formula; space group; case; theory; remark; result; observed
Ni₃Hf; Pmmn; using the NbNi₃ cell parameters; r²SCAN; -; "density of states within about 0.2 eV of the Fermi level 0.450 states/eV per atom; shear modulus (Hill average) 87.91 GPa; Young's modulus (Hill average) 235.5 GPa; Poisson's ratio (Hill average) 0.339; longitudinal speed of sound in a polycrystal 5.438 km/s; transverse speed of sound in a polycrystal 2.681 km/s"; -
Ti2FeIr2CoAl2; P-4m2; -; MVS; doubtful; "density of states within about 0.2 eV of the Fermi level 0.471 states/eV per atom; spin polarisation near the Fermi level -41.16 %; largest spin moment on one atom 2.027 μB"; -
La2Ni2SnSiAs2; P4mm; -; HISS+SOC; -; density of states within about 0.2 eV of the Fermi level 0.412 states/eV per atom; -
B20 MnSi; -; -; r²SCAN; -; "density of states within about 0.2 eV of the Fermi level 0.275 states/eV per atom; spin polarisation near the Fermi level -48.30 %; largest spin moment on one atom 2.237 μB"; ordered moment 0.4 μB (cubic B20, for Mn, helimagnetic ordered state)
PtCo3Al4; Im-3m; -; OFR2; -; "density of states within about 0.2 eV of the Fermi level 0.357 states/eV per atom; spin polarisation near the Fermi level 56.69 %; largest spin moment on one atom 0.609 μB"; -
W₈V; I4/mmm; [100], [001] shear strain component = +5.4%; r²SCAN; -; "density of states within about 0.2 eV of the Fermi level 0.372 states/eV per atom; energy relative to the unstrained cell 19.39 meV/atom; shear stress 7.394 GPa"; -
AgF₂; Cmce; under biaxial strain of +1.5% in the (010) plane, other dimensions fixed; rVV10; -; "density of states within about 0.2 eV of the Fermi level 0.609 states/eV per atom; energy relative to the unstrained cell 3.001 meV/atom; mean in-plane stress, positive in tension 2.221 GPa"; -
CuS; C2/m; -; TM; doubtful: it relaxed to a cell whose proportions differ from the given one's by over 8%; "density of states within about 0.2 eV of the Fermi level 0.500 states/eV per atom; mean Fermi velocity 6.488 10⁵ m/s"; -
Pd₅Eu; P6/mmm; -; PBEsol; -; "density of states within about 0.2 eV of the Fermi level 2.664 states/eV per atom; spin polarisation near the Fermi level 67.09 %; largest spin moment on one atom 6.404 μB"; -
AgCuCo₆; Pmm2; under 5 GPa; PBEsol; -; "density of states within about 0.2 eV of the Fermi level 0.984 states/eV per atom; spin polarisation near the Fermi level -68.88 %; largest spin moment on one atom 1.752 μB"; -
Al₃Ta₂; I4/mmm; -; OFR2; -; density of states within about 0.2 eV of the Fermi level 0.779 states/eV per atom; -
rocksalt GaTe; -; -; LDA; -; "density of states within about 0.2 eV of the Fermi level 0.383 states/eV per atom; mean Fermi velocity 11.85 10⁵ m/s; shear modulus (Hill average) 25.23 GPa; Young's modulus (Hill average) 66.66 GPa; elastic constant C11 117.7 GPa; elastic constant C12 34.23 GPa"; -
Hf₂Ge; I4/mcm; uniaxial ε_[001] = +1.5%, ε_⊥ = 0; r²SCAN; doubtful; density of states within about 0.2 eV of the Fermi level 0.362 states/eV per atom; -
Cr2NbWN4; P3m1; +1.6% biaxial strain in the (0001) plane; MN15-L; -; density of states within about 0.2 eV of the Fermi level 0.371 states/eV per atom; -
ordered TaGa₀.₇₅Al₀.₂₅; Pmm2; -; HSE06; -; "density of states within about 0.2 eV of the Fermi level 0.195 states/eV per atom; shear modulus (Hill average) 75.13 GPa; Young's modulus (Hill average) 197.8 GPa; Poisson's ratio (Hill average) 0.317; longitudinal speed of sound in a polycrystal 4.783 km/s; transverse speed of sound in a polycrystal 2.477 km/s"; -
AuIn₃Sb₄; P4/mmm; -; r²SCAN; -; density of states within about 0.2 eV of the Fermi level 0.515 states/eV per atom; -
PuAl3; Pm-3m; -; r²SCAN; not the ground state; "density of states within about 0.2 eV of the Fermi level 1.304 states/eV per atom; mean Fermi velocity 2.320 10⁵ m/s; spin polarisation near the Fermi level 69.61 %; largest spin moment on one atom 5.057 μB"; -
CuYSi; P4/nmm; under 6 GPa; PBEsol; -; density of states within about 0.2 eV of the Fermi level 0.399 states/eV per atom; -
PtNbTaS₆; Cm; -; r2SCAN+D3(BJ); -; density of states within about 0.2 eV of the Fermi level 0.429 states/eV per atom; -
Nb4W2CoNi; R-3m; -; r2SCAN+rVV10; -; "density of states within about 0.2 eV of the Fermi level 0.838 states/eV per atom; spin polarisation near the Fermi level 2.30 %; largest spin moment on one atom 1.634 μB"; -
O; I4/mmm; under 6 GPa; LDA; -; "density of states within about 0.2 eV of the Fermi level 0.320 states/eV per atom; mean Fermi velocity 6.539 10⁵ m/s"; -
Ga₂In₄PdLa; P4/mmm; -; SCAN+rVV10; -; density of states within about 0.2 eV of the Fermi level 0.276 states/eV per atom; -
CuV₆TeSe; P-6; -; rMS-RPBEl; -; density of states within about 0.2 eV of the Fermi level 0.885 states/eV per atom; -
Pd3In2; P-3m1; -; r2SCAN-L; -; density of states within about 0.2 eV of the Fermi level 0.480 states/eV per atom; -